DFT results

tin (No. 194), (0001) facet, 15.1 Å slab, dangling bonds saturated with H / DFT (PBE) / work function Φ 4.64 eV